DFT results

one-shot HSE06 on r²SCAN+rVV10 orbitals and geometries predicts that a free-standing ZrO$_{2}$ slab (parent phase: polar orthorhombic Pca21, orientation: (110), cation layers: 8) (P ∥ c, 3 HCl(ads) per face, 37 Å² cell) (remark: not checked against measurements) has a surface energy per unit area (mean of both faces, relative to the crystal and free HCl at 0 K) of -0.29 J/m^2, an energy above the monoclinic bulk (space group P21/c), with HCl referenced to the free molecule at 0 K of -21.1 meV per cation, a polymorph energy of the bulk from which the slab was cut, measured from the monoclinic (P21/c) bulk of 62.4 meV per cation and a binding energy per adsorbed HCl relative to the pristine film (negative for favorable binding) of -1.407 eV.
r²SCAN on r²SCAN+rVV10 geometries predicts that an m-HfO$_{2}$ (-101) slab in vacuum (P21/c, 8 cation layers) (H$_{2}$O coverage of 2 per 35 Å² on each side) (remark: the same calculation in r2SCAN+rVV10 missed its lab check) has a surface energy per unit area (mean of both faces, relative to the crystal and free H2O at 0 K) of 0.12 J/m^2 and a binding energy per adsorbed H$_{2}$O relative to the pristine film (negative for favorable binding) of -1.616 eV.
RPBE//rev-vdW-DF2 gives the CuAl (100) surface in #12 (outer planes as cut: Cu/Al/Al/Cu at depths of 0.0/0.1/0.5/1.3 Å, axes: 12.1 × 4.1 × 6.9 Å) (remark: not checked against measurements) a surface energy per unit area of 1.23 J/m^2.
r²SCAN+rVV10 gives a free-standing (100) film of 10 cation layers cut from rutile (P42/mnm) TiO2 (bare) (remark: not checked against measurements) a surface energy per unit area (mean of both faces) of 1.17 J/m^2 and a magnitude of the vacuum potential step across the slab of 0.03 eV.
optB88-vdW//rev-vdW-DF2 gives the dinickel silicide (102) surface in #62 (outer planes as cut: Si/Si/Si/Si at depths of 0.0/0.1/0.2/0.3 Å, axes: 5.0 × 3.7 × 7.0 Å) (remark: not checked against measurements) a surface energy per unit area (at mid-range chemical potentials) of 2.14 J/m^2.
PBEsol on r²SCAN+rVV10 geometries predicts that an unsupported 8-cation-layer slab model of the (110) surface of cubic fluorite CeO$_{2}$ (Fm-3m) (H$_{2}$O coverage of 6 per 42 Å² on each side) (remark: the same calculation in r2SCAN+rVV10 missed its lab check) has a surface energy per unit area (mean of both faces, relative to the crystal and free H2O at 0 K) of -0.82 J/m^2 and a binding energy per adsorbed H$_{2}$O relative to the pristine film (negative for favorable binding) of -0.855 eV.
PBEsol gives the (3 3 -1) surface of ruthenium aluminide in #221 (miscut from (110), not reconstructed, second most favorable edge in PBEsol at the middle of the chemical potential range, most undercoordinated atom Ru with 7 neighbors, 0.5 Al atoms per period short of the bulk-plus-terrace count) (remark: not checked against measurements) a surface energy per unit area (chemical potentials midway between the pure elements' limits) of 3.13 J/m^2.
LDA on r²SCAN+rVV10 geometries gives an m-Hf$_{0.5}$Zr$_{0.5}$O$_{2}$ (111) slab in vacuum (P21/c, 8 cation layers) (alternating Hf/Zr layers, 4 substitution(s) of 2 F for one O per 49 Å² cell on each side) (remark: not checked against measurements) a surface energy per unit area (mean of both faces, relative to the crystal and free HF and H2O at 0 K) of -0.84 J/m^2, a ΔE vs. bulk m-phase (P21/c) and free HF and H$_{2}$O at 0 K of -160.1 meV per cation, an E$_{sub}$ per substitution of 2 F for one O on the pristine slab, using HF and producing H$_{2}$O (negative when energetically favoured) of -1.849 eV and a magnitude of the vacuum potential step across the slab of 0.03 eV.